Calculated properties

According to r2SCAN+rVV10, a freestanding Hf0.5Zr0.5O2 membrane with (101) faces and 3 cation layers, derived from the tetragonal P42/nmc polymorph (indexed using lattice parameters 3.6, 3.6 and 5.2 Å, Hf planes alternating with Zr planes, 4 exchange(s) of type O → 2 F per 45 Å² on each of the two surfaces) (remark: not checked against measurements; it may have no barrier to the lower form; only metastable) has an average cation Bader charge in cation layer 1 (counted from the surface with the higher vacuum level) of 2.73 e, an average cation Bader charge in cation layer 2 (counted from the surface with the higher vacuum level) of 2.69 e and an average cation Bader charge in cation layer 3 (counted from the surface with the higher vacuum level) of 2.73 e.